{"compound": "hafnium titanate", "space_group": "P21", "system": "(100)-oriented surface, 14.6 Å film", "method": "GGA-PBEsol", "ionization potential [eV]": 7.30}
{"compound": "Li2GaAlO4", "space_group": "C2/m", "method": "GGA-PBE", "closest atom–atom distance [Å]": 1.942}
{"compound": "SnSi3", "space_group": "P-3m1", "method": "GGA-PBE", "lattice constant a [Å]": 4.056, "length of lattice vector c [Å]": 13.45, "crystal density [g/cc]": 3.518, "average distance from each atom to its closest neighbor [Å]": 2.435, "smallest separation between two non-hydrogen atoms [Å]": 2.372}
{"compound": "Ga3AlAsN3", "space_group": "Pm", "method": "GGA-PBEsol", "theoretical band gap [eV]": 0.00}